Calculated properties

According to r²SCAN+rVV10, a (010)-oriented surface of YCuO₃ [Pbcm, #57] (18.2 Å film) has an ionization energy of 5.65 eV.
According to DFT (PBEsol), Ir2Co3Ag [P3m1] has a formation energy of 0.18 eV/atom.
At the r²SCAN+SOC level, a neutral Ti vacancy in TiTaSb [I4/mmm] (30-atom cell, from the pure elements) (remark: doubtful: it includes the strain energy of another functional's geometry) shows a formation energy of 1.32 eV.
According to MACE-MPA-0 (machine-learned potential), Ba2GeO4 [P21/m] has a formation energy of -2.55 eV/atom.
According to HSE06 hybrid DFT, a neutral Ta vacancy (site 2 of 5) in Ta11Nb [C2/m] (36-atom cell, Ta-rich) (remark: doubtful: it includes the strain energy of another functional's geometry) has a formation energy of 3.17 eV.
At the r2SCAN meta-GGA level, the neutral F interstitial (Fᵢ) in ordered AlP₀.₈As₀.₂ [Cm, #8] (50-atom cell, from the pure elements) shows a formation energy of -2.07 eV.
At the DFT (PBEsol) level, Ta₂Nb₇ [C2/m, #12] shows a density of states within about 0.4 eV of the Fermi level of 1.377 states/eV per atom.
According to EAM (force field), a (100)-oriented surface of Zr₂Al₃ [Fdd2, #43] (7.2 Å film) has a surface energy of 1.05 J/m2.
At the DFT (PBEsol) level, a (001) film of IrNiO4 (about 10 Å thick (on the ordered crystal's own axes), with N for the outermost O) shows a density of states within about 0.2 eV of the Fermi level of 0.613 states/eV per atom, a spin polarisation near the Fermi level of 0.98 % and a largest spin moment on one atom of 0.111 μB.
According to HSE06 hybrid DFT, a F-for-O substitution (FO) (6-fold site) in La₂CuO₄ [Cmce, #64] (1 in 16) has a substitution energy of -1.06 eV.
At the r2SCAN meta-GGA level, a S-for-P substitution (SP) (site 4 of 6) in In₆AlP₆As [P1, #1] (1 in 12) shows a lattice constant a of 4.176 Å, a lattice constant b of 7.202 Å, a lattice constant c of 12.45 Å, a mean distance from the doped site to its 4 nearest neighbours of 2.582 Å and a change in volume per atom of 0.920 %.
According to HSE06 hybrid DFT, a (001)-oriented surface of MgLa₃Al [Cmcm, #63] (5.4 Å film) (remark: doubtful: it includes the strain energy of another functional's geometry) has a surface energy of 0.80 J/m2.
According to HSE06 hybrid DFT, the neutral H interstitial (Hᵢ) in elpasolite Cs₂NaBiF₆ (30-atom cell) has a calculated widest gap near the Fermi level of 3.624 eV, a calculated gap between filled and empty levels of 1.841 eV, a net spin moment of the cell of 1 μB and a largest spin moment on one atom of 0.421 μB.
At the r2SCAN meta-GGA level, Hf₂Ir₂CoNiAlGa [I2₁2₁2₁, #24] (remark: doubtful: it includes the strain energy of another functional's geometry) shows a formation energy of -0.81 eV/atom.
According to r²SCAN+D3(BJ), a sheet of HfZrVS₆ [P312, #149] (1 layer) has a net magnetic moment of 0.11 μB/atom.
At the SCAN level, NbWMo2Si8 [I4/mmm] shows a density of states within about 0.4 eV of the Fermi level of 0.221 states/eV per atom.